DFT results

compound; symmetry; case; functional; remark; result; observed
triclinic Ba₉In₄N (barium indium nitride); P-1; neutral Ba-site vacancy (VBa) (3-fold site), supercell of 28 atoms; rev-vdW-DF2; -; near-Fermi-level density of states (DOS, window half-width ≈ 0.4 eV) 1.040 states/eV per atom; -
monoclinic Cs₂BaI₄ (cesium barium iodide); C2/m; (001)-oriented surface, 9.3 Å thick film; r²SCAN; -; "mean distance to the closest neighbouring atom 3.528 Å; film thickness measured between the outermost atomic centers 6.572 Å; min. internuclear distance 3.403 Å"; -
hexagonal intermetallic TaCo₃; P6₃/mmc; (0001)-oriented surface, 6.2 Å thick film; HSE; doubtful: it includes the strain energy of another functional's geometry; γ_surf 1.2 J/m2; -
monoclinic intermetallic Ag₆Sn₅; C2/c; neutral interstitial Ag (Agᵢ), supercell of 44 atoms; vdW-DF2; -; near-Fermi-level density of states (DOS, window half-width ≈ 0.4 eV) 0.371 states/eV per atom; -
orthorhombic Ag₂Te₃ (silver telluride); Immm; (010)-oriented surface, 8.7 Å thick film; PBEsol+D3(BJ); -; near-Fermi-level density of states (DOS, window half-width ≈ 0.2 eV) 0.337 states/eV per atom; -
rhombohedral CsBiSSe; R3m; -; TASK; doubtful; direction-averaged hole mass m_h (harmonic mean) 0.940 m₀; -
triclinic Hg₁₀SSeTe₈; P1; Bi on the Te site (BiTe) (site 7 of 8), site fraction 1/16; HSE; -; calculated HOMO-LUMO gap 0.000 eV; -
monoclinic Li₂NiCuO₄ (lithium nickel copper oxide); P2/m; neutral interstitial Li (Liᵢ), supercell of 32 atoms; r²SCAN; -; maximum atomic displacement in the host lattice 0.817 Å; -
tetragonal intermetallic MgPt₉Al₂; P4/mmm; neutral Pt-site vacancy (VPt) (site 1 of 4), supercell of 48 atoms; rev-vdW-DF2; -; near-Fermi-level density of states (DOS, window half-width ≈ 0.4 eV) 0.661 states/eV per atom; -
tetragonal intermetallic CaPb; P4/mmm; (110)-oriented surface, 10.1 Å thick film; LDA; -; vacuum work function 3.2 eV; -
triclinic BaCu₂Sb₂Se₆; P-1; (010)-oriented surface, 6.8 Å thick film; HISS; -; EA 4.6 eV; -
orthorhombic CaThBr₆ (calcium thorium bromide); Pmma; -; HSE; -; calculated E_g 3.3 eV; -
hexagonal intermetallic Y₂Fe₃Al; P6₃/mmc; (10-10)-oriented surface, 13.4 Å thick film; LDA; doubtful: it includes the strain energy of another functional's geometry; γ_surf 1.8 J/m2; -
tetragonal PdPt₃S₄ (palladium platinum sulfide); P4₂/m; neutral Pt-site vacancy (VPt) (site 1 of 2), 32-atom supercell, elemental reference states; N12; -; formation energy E_f 1.9 eV; -
famatinite-type Cu₃SbSe₄; -; Bi on the Sb site (BiSb), site fraction 1/4; HSE; doubtful: it includes the strain energy of another functional's geometry; energy of substitution 0.5 eV; -
trigonal intermetallic Hf₃Zr₃VBi₂; P31m; -; HSEsol; doubtful: the average over energy may be far from the value at the Fermi level itself, and can even change the other way; near-Fermi-level density of states (DOS, window half-width ≈ 0.4 eV) 0.600 states/eV per atom; -
hexagonal TiS (titanium sulfide); P-6m2; Te on the S site (TeS), site fraction 1/27; GFN1-xTB (tight binding); -; near-Fermi-level density of states (DOS, window half-width ≈ 0.4 eV) 2.929 states/eV per atom; -
orthorhombic Ag₂CdSiS₄; Pmn2₁; Pd on the Cd site (PdCd), site fraction 1/4; HSE; -; "unit-cell parameter a 7.763 Å; lattice constant b 6.910 Å; cell parameter along the c axis 6.632 Å; average distance from the dopant site to its 4 nearest neighbors 2.507 Å; ΔV/V (per-atom volumes) -1.258 %"; -
hexagonal TiB₂; -; P on the B site (PB), site fraction 1/16; r²SCAN; -; near-Fermi-level density of states (DOS, window half-width ≈ 0.4 eV) 0.225 states/eV per atom; -
KTlCl2; Fm-3m; (110) surface, 10.6 Å film; TASK; doubtful; calculated minimum direct energy gap 5.867 eV; -
orthorhombic SrInP (strontium indium phosphide); Pnma; (100)-oriented surface, 3.7 Å thick film; PET-MAD-S 1.6 (machine-learned potential); -; γ_surf 0.6 J/m2; -
tetragonal intermetallic Ca₄Zn₃In; I4/mmm; (100)-oriented surface, 10.4 Å thick film; N12; doubtful: it includes the strain energy of another functional's geometry; γ_surf 0.8 J/m2; -
tetragonal WO₃; P4/nmm; -; GGA-PBEsol; doubtful; average electron effective mass 0.24 m₀; WO3 (P21/c): electron mass = 0.9 m_e (298 K, approximate value)
trigonal In₂Ga₂P₃As; P3m1; -; r²SCAN+D3(BJ); -; volume per atom 23 Å³ per atom; -
monoclinic In₂AlAs₂Sb; Cm; (010)-oriented surface, 8.6 Å thick film; TASK; -; ionization potential 5.1 eV; -
Al5N3As2; C2; -; GGA-PBEsol; -; calculated E_g 0.8 eV; -
tetragonal intermetallic ScPtAg; P4/nmm; neutral Sc-site vacancy (VSc), 24-atom supercell, elemental reference states; r²SCAN; -; formation energy E_f 3.9 eV; -
Ba6PtSb2; P31m; Ge substituting for Sb, 1 in 6; r²SCAN; -; energy of substitution 1.3 eV; -
scheelite-type BaWO4; I41/a; Ag substituting for W, 1 in 4; HISS; doubtful; calculated largest gap near E_F 2.619 eV; -
Sc3Ga2N5; Immm; -; r²SCAN+D3(BJ); -; formation energy -1.4 eV atom⁻¹; -
orthorhombic Cu₂FeGeSe₄; Fmm2; Ni on the Cu site (NiCu), site fraction 1/8; PBEsol+DMFT; -; "largest screened d-shell local moment in the paramagnetic phase 2.978 Bohr magnetons; instantaneous d-shell moment (maximum over sites) 3.092 Bohr magnetons"; -
B11 TiAu; P4/nmm; Ag on the Au site (AgAu), x_Ag = 25%; r²SCAN; -; "unit-cell parameter a 3.304 Å; cell parameter along the c axis 6.159 Å; average distance from the dopant site to its 14 nearest neighbors 2.992 Å; ΔV/V (per-atom volumes) -0.097 %"; -